{"formula": "[SiO(OH)3]⁻ + C6H6O2 = [Si(C6H4O2)(OH)3]⁻ + H2O (aqueous)", "case": "ligand, in any protonation state: catecholate", "xc": "PBE0-D3(BJ)/SMD//B3LYP-D4 with no outer waters", "remark": "not checked against measurements, and ωB97M-V/SMD's mean absolute error on binding constants is 8.1 log units", "base-10 logarithm of the equilibrium constant at 25 °C": 6.0}
{"formula": "CdTe", "sg": "F-43m", "case": "30° Shockley partial, Burgers vector 1/6⟨112⟩, line along ⟨110⟩, glide plane (111), core structure: glide set, unreconstructed, dipole array with cores 22 Å apart", "xc": "r2SCAN", "remark": "not checked against measurements", "min. bond angle (Te core) [degrees]": 80, "upper limit of the bond-angle range at the Te core [degrees]": 142, "min. ΔV_Voronoi/V_bulk, Te core [%]": -2.7, "maximum Voronoi volumetric strain of an atom at the Te core, relative to bulk [%]": 6.2}
{"formula": "Nb(OH)2⁻ formation through loss of neutral OH in DEA to gaseous Nb(OH)3", "xc": "B2GP-PLYP-D3(BJ)//ωB97X-D3(BJ)", "remark": "not checked against measurements; a ground state's spin is unsure; spin-contaminated", "thermochemical reaction threshold ΔE(0 K) [eV]": 4.19}
{"formula": "amorphous Al2O3 with 7.2 OH per nm²", "case": "1,2,4-triazole adsorbed, 1.11 nm² cell", "xc": "transition-state theory on optB88-vdW//r²SCAN+rVV10", "remark": "not checked against measurements; includes a surface proton's move; one patch of a glass that a learned potential made; the slab has a lower form", "molecular desorption activation energy from the local Arrhenius slope at 250 °C [eV]": 1.45, "log10 of the first-order rate constant for molecular desorption in s⁻¹ at 150 °C": 0.6, "log10 of the first-order rate constant for molecular desorption in s⁻¹ at 250 °C": 4.0, "log10 of the first-order rate constant for molecular desorption in s⁻¹ at 350 °C": 6.2, "log10 of the first-order rate constant for molecular desorption in s⁻¹ at 450 °C": 7.8}
{"formula": "bare cobalt(0001)", "case": "reaction CoCp2 → Co(C5H5)* + C5H5* (CoCp2 = bis(cyclopentadienyl)cobalt) at a full inhibitor layer of aniline (bound by aniline → C6H6N* + ½ H2; 2.0 per nm²), less one molecule per cell,, 1.47 nm² cell, gas at 10 Pa", "xc": "transition-state theory on optB88-vdW//r²SCAN+rVV10", "remark": "not checked against measurements; from a constrained structure, not a true saddle; with estimated vibrations", "log10 of the site-normalised net rate (s⁻¹) at 150 °C, parallel reactions not considered": 2.7, "log10 of the site-normalised net rate (s⁻¹) at 250 °C, parallel reactions not considered": 2.4, "log10 of the site-normalised net rate (s⁻¹) at 350 °C, parallel reactions not considered": 1.8}
{"formula": "CoSi", "sg": "P213", "case": "B on Si's site", "xc": "PBEsol", "remark": "not checked against measurements", "defect formation energy relative to the lowest-energy B site at the Co-rich limit where a native defect becomes spontaneous [eV]": 0.00, "defect formation energy relative to the lowest-energy B site at the Si-rich limit where a native defect becomes spontaneous [eV]": 0.00, "formation energy above that of the most favorable B site, for chemical potentials at the middle of their allowed range [eV]": 0.00}
{"formula": "W", "sg": "Im-3m", "case": "slip by 1/2[1-11] on (110), under 3% compressive strain along the plane's normal, counting the work against that constant stress", "xc": "LDA on r²SCAN geometries", "remark": "not checked against measurements", "γus (normal relaxation only) [mJ/m²]": 2110}
{"formula": "α-cristobalite SiO2(101) with 4.9 F per nm²", "case": "etch step (*O)3SiF + CH3F(g) → (*O)2SiF2 + *OCH3 (CH3F breaking the Si-O back bond), 1.63 nm² cell", "xc": "HSE06-D3(BJ)//r²SCAN+rVV10 with a ωB97M-V cluster correction", "remark": "r2SCAN+rVV10 missed its lab check on barriers", "activation energy Ea with respect to the adsorbed reactant state [eV]": 2.85, "ΔETS vs. isolated reactants [eV]": 2.60, "activation energy of the reverse reaction [eV]": 2.38, "ΔE‡_overall (maximum of Ej − Ei with state j after state i) [eV]": 2.85}
{"formula": "OH-terminated amorphous HfO2 (6.7 OH nm⁻²)", "case": "reaction O-H* + MoCl5 → O-MoCl4* + HCl at a full inhibitor layer of bis(dimethylamino)dimethylsilane (bound by SiMe2(NMe2)2 + H* → SiC4H12N* + C2H7N; 1.7 per nm²), 1.19 nm² cell", "xc": "rev-vdW-DF2//r²SCAN+rVV10", "remark": "not checked against measurements; from a constrained structure, not a true saddle; one patch of a glass that a learned potential made", "saddle-point energy relative to the isolated reactants [eV]": -0.25, "reaction barrier from the adsorbed state [eV]": 0.34, "transition-state energy difference between the inhibited and uninhibited surfaces (inhibited − uninhibited, each at its best site) [eV]": 1.39}
{"formula": "CH3C(C)CH* dissociation into CH3CC* and CH* on the Al/Sc-terminated Al3Sc(111) surface", "xc": "harmonic transition-state theory on r²SCAN+rVV10//rev-vdW-DF2", "remark": "the same calculation in rev-vdW-DF2 missed its lab check on barriers", "lg(k_fwd/s⁻¹) at 200 °C": -0.5, "lg(k_fwd/s⁻¹) at 300 °C": 1.9, "lg(k_fwd/s⁻¹) at 400 °C": 3.7, "base-10 logarithm of the per-site reverse rate constant in s⁻¹ at 300 °C and unit coverages": 5.7}
{"formula": "bare molybdenum(110)", "case": "reaction GaMe3 → GaMe2* + Me* (GaMe3 = trimethylgallium), 1.12 nm² cell, gas at 10 Pa", "xc": "transition-state theory on optB88-vdW//r²SCAN+rVV10", "remark": "r2SCAN+rVV10 missed its lab check on sticking probabilities; a lower, reacted state exists; an upper limit; no saddle was found", "log10 of the reaction probability at 250 °C": 0.0}
{"formula": "conversion of surface-bound BH3 to surface-bound BH2 and one H adatom on Ru(0001) with acac preadsorbed at an areal density of 2.5 nm⁻²", "case": "1.59 nm² cell, acac: acetylacetonate", "xc": "r²SCAN+rVV10//rev-vdW-DF2", "remark": "the same calculation in rev-vdW-DF2 missed its lab check on clean surfaces' barriers; any barrier to entering the layer is left out; the top lies below the separated reactants or products", "ETS − E(gas-phase reactant) [eV]": -2.79}
{"formula": "underdense amorphous InGaZnO4 of density 4.75 g/cm³", "case": "O atom (bonded to 2 In and 1 Ga; 3.88 Å from the defect) at an O vacancy holding one H (charge +1; as H on metal; the missing O was bonded to 2 In and 1 Ga; nearest metals Ga at 1.9 Å, In at 2.4 Å, In at 2.9 Å, Zn at 3.3 Å and Zn at 4.0 Å)", "xc": "r2SCAN", "remark": "not checked against measurements; a learned potential made the glass; without the cell's charged background, about 0.2 eV higher per unit of positive charge; with the core hole its sign may differ", "initial-state ΔBE(O 1s) vs. the O mean in the defect-free film [eV]": 0.14, "initial-state contribution to the O 1s binding energy shift, referenced to the same atom with no defect present [eV]": 0.12}
{"formula": "Mg-Ti co-doped wurtzite AlN with 25% Mg and 25% Ti on the cation sites", "case": "stress-free, one quasi-random Al24Mg12Ti12N48 cell, lowest unconstrained path found for polarization reversal in 48 formula units", "xc": "r²SCAN+rVV10", "volume per cation site at the transition state [Å^3]": 21.72, "c/a ratio at the saddle point": 1.349, "calculated band gap (at the transition state) [eV]": 1.22}
{"formula": "Ni_Mo defect 0.6 Å beneath the Si-terminated (110) surface of Mo3Si", "xc": "r²SCAN+rVV10 on rescaled rev-vdW-DF2 geometries", "remark": "the same calculation in rev-vdW-DF2 missed its lab check on pure metals", "substitutional formation energy referenced to ferromagnetic solid Ni and to solid Mo [eV]": 0.62, "ΔE_seg (this site minus the equivalent site at 4.1 Å depth) [eV]": -0.68}
{"formula": "gaseous SnHCl", "case": "name: chlorohydridotin", "xc": "ωB97M-V//ωB97X-D3(BJ)", "energy of the optimised, rearranged cation relative to the vertically ionised molecule [eV]": -0.73, "anion relaxation energy (E_relaxed − E_neutral geometry) [eV]": -0.13}
{"formula": "isolated neutral Ga–W atom pair", "case": "lowest electronic state found, relative to the separate atoms", "xc": "scalar-relativistic ωB97M-V", "remark": "not checked against measurements", "V(r = 0.8 Å) [eV]": 453.8, "V(r = 0.9 Å) [eV]": 274.3}
{"formula": "dissociative (e,2e) reaction of gas-phase InH2Br leading to neutral InHBr and the H⁺ ion", "xc": "PBE0-D3(BJ)//ωB97X-D3(BJ)", "remark": "not checked against measurements", "thermochemical reaction threshold ΔE(0 K) [eV]": 16.40}
{"formula": "dissociative (e,2e) reaction of gas-phase C2F5CN leading to neutral CF3CFCN and the F⁺ ion", "case": "parent molecule: pentafluoropropionitrile", "xc": "PBE0-D3(BJ)//ωB97X-D3(BJ)", "thermochemical reaction threshold ΔE(0 K) [eV]": 21.73}
{"formula": "bare copper(111)", "case": "reaction C2H3O2* → C2H3O* + O* at a full inhibitor layer of acetic acid (bound by AcOH → C2H3O2* + ½ H2; 6.7 per nm²), 1.48 nm² cell", "xc": "rev-vdW-DF2//r²SCAN+rVV10", "remark": "r2SCAN+rVV10 missed its lab check on layers' densities and losses; the products may lie far above their lowest places", "energy change of reaction, with the products still adsorbed [eV]": 2.28}
{"formula": "gaseous IrMe⁺", "case": "quartet, cation of: methyliridium", "xc": "r²SCAN-D4//ωB97X-D3(BJ)", "remark": "the doublet is spin-contaminated, so the true gap may differ much", "ΔEel(quartet → doublet) [eV]": 0.45}
{"formula": "AlN(0001), with NH2 on three in four of the top Al atoms and NH3 on the rest", "case": "(ethylcyclopentadienyl)(pyrrolyl)ruthenium adsorbed, 1.00 nm² cell", "xc": "ωB97M-V//r²SCAN+rVV10", "remark": "not checked against measurements; the polar slab has an unscreened field", "energy change on adsorption of the intact molecule (negative if bound) [eV]": -0.89}
{"formula": "isolated neutral Br–Pb atom pair", "case": "lowest electronic state found, spin-unrestricted", "xc": "scalar-relativistic r²SCAN", "net number of unpaired spins at a separation of 1.4 Å": 1, "net number of unpaired spins at a separation of 1.5 Å": 1, "net number of unpaired spins at a separation of 1.6 Å": 1, "net number of unpaired spins at a separation of 1.8 Å": 1, "net number of unpaired spins at a separation of 2 Å": 1, "net number of unpaired spins at a separation of 2.2 Å": 1}
{"formula": "amorphous Ga-Zn-O with Ga:Zn = 2:1", "case": "Zn atom (bonded to 4 O; 3.36 Å from the defect) at an O vacancy holding one H (charge +1; as H on metal; the missing O was bonded to 3 Ga; nearest metals Ga at 1.8 Å, Ga at 2.0 Å, Ga at 2.3 Å, Ga at 3.3 Å and Zn at 3.4 Å)", "xc": "LAK on r²SCAN geometries", "remark": "such values missed their lab check; a learned potential made the glass", "⁶⁷Zn NMR quadrupolar coupling parameter C_Q [MHz]": -14.3}
{"formula": "fcc Ir(111)/N (6.9 atoms/nm²)/fcc Ir(111) interface", "case": "listed from the bottom up, close-packed rows parallel, the two leads aligned", "xc": "r²SCAN + Landauer transport", "remark": "this method missed its lab check on sharp joins of pure metals; an idealized interface", "AR [fΩ m²]": 0.643, "1 − T̄ (T̄ = mean electron transmission probability) [%]": 54.9, "ballistic Landauer conductance per unit area [×10¹⁵ S/m²]": 0.8543}
{"formula": "gas-phase dissociative electron attachment e⁻ + SnMe3 → SnMe2⁻ + CH3", "xc": "CCSD(T)//ωB97X-D3(BJ)", "remark": "not checked against measurements", "thermochemical reaction threshold ΔE(0 K) [eV]": 0.87}
{"formula": "β-Ga2O3 (010) facet (fluorinated, rearranged, F in terminal and bridging positions) after an areal HF uptake of 0.7 nm⁻²", "case": "reaction HF(g) → HF(surface, split or whole), 1.37 nm² cell", "xc": "r²SCAN+rVV10", "remark": "not checked against measurements; a rebuilt layer, which a real surface needn't reach", "mean reaction energy between zero coverage and this coverage [eV]": -1.08}
{"formula": "gas-phase reaction InH2(OEt) → InH3 + MeCHO", "xc": "transition-state theory on PBE0-D3(BJ)", "remark": "not checked against measurements; the saddle lies below the separated products", "lg(k∞/s⁻¹) at T = 200 °C": 1.3, "lg(k∞/s⁻¹) at T = 300 °C": 3.4, "lg(k∞/s⁻¹) at T = 400 °C": 4.8}
{"formula": "gas-phase reaction Mo(acac)3 → Mo(acac)2 + acac", "case": "acac: acetylacetonato", "xc": "ωB97M(2)//PBE0-D3(BJ)", "remark": "not checked against measurements", "bond dissociation enthalpy, ΔH_298 [kJ mol⁻¹]": 407.4}
{"formula": "chlorine-terminated Si(001)-2×1 surface", "case": "reaction GeCl2(g) + Cl* → GeCl3* (insertion in a surface bond) at a surface Ge atom next to Ge, 2.36 nm² cell", "xc": "ωB97M-V//r²SCAN+rVV10 with a CCSD(T) cluster correction", "remark": "not checked against measurements", "energy of adsorption before reaction, with negative values for bound states [eV]": -0.38, "reaction energy from separated reactants to product [eV]": -0.77}
{"formula": "the aqueous cleavage of the Zr-N bond of ZrF3-NHZr(OH)3 (a cluster model of the oxidised surface of a nitride of Zr) by H2O2 (keeping its O-O bond)", "case": "3 further explicit waters, etchant at 1 mol/L, a path on which the metal first binds the new group", "xc": "r²SCAN-D4/SMD//B3LYP-D4", "remark": "this method missed its lab check; in ωB97M-V/SMD it lies below a neighboring minimum, so is no barrier from that side; includes the metal's uptake of water; the metal may hold too few waters; forms with a further bridge, which can be much lower, were left out", "free energy of the hydrogen-transfer transition state TS2 with respect to the isolated reactants at 25 °C [kJ mol⁻¹]": -159.3}
{"formula": "aqueous-phase scission of the silicon–oxygen bond in Si(OH)2F-OSi(OH)3 (a molecular model for SiO2) by the HF2⁻ ion", "case": "3 further explicit waters, etchant at 1 mol/L, associative path", "xc": "ωB97M-V/C-PCM//B3LYP-D4", "remark": "this method missed its lab check", "Gibbs energy change ΔG for forming the prereaction complex from the separated reactants at 25 °C [kJ mol⁻¹]": -0.8, "activation free energy ΔG‡ from the isolated reactants to TS1 at 25 °C (H transfer with formation of the Si-F bond) [kJ mol⁻¹]": 22.5, "Gibbs energy change from the separated reactants to the first intermediate (adduct) at 25 °C [kJ mol⁻¹]": -1.2, "ΔG(IM2) relative to isolated reactants (adduct, T = 25 °C) [kJ mol⁻¹]": 18.4, "Gibbs energy ΔG of the Si–O bond-breaking transition state TS3 at 25 °C referenced to infinitely separated reactants [kJ mol⁻¹]": 29.0, "Gibbs free energy of the product complex relative to the separated reactants at 25 °C [kJ mol⁻¹]": -16.5}